Calculated properties

NbWMo (Fmm2), (010) surface, 11.2 Å film by PET-OMAD-S (machine-learned potential) => surface energy per unit area 2.91 J/m²
Cu3Au-type Pt3Mn(1 1 1) slab, t_film = 9.1 Å by r²SCAN (remark: doubtful: it includes the strain energy of another functional's geometry) => surface energy per unit area 1.80 J/m²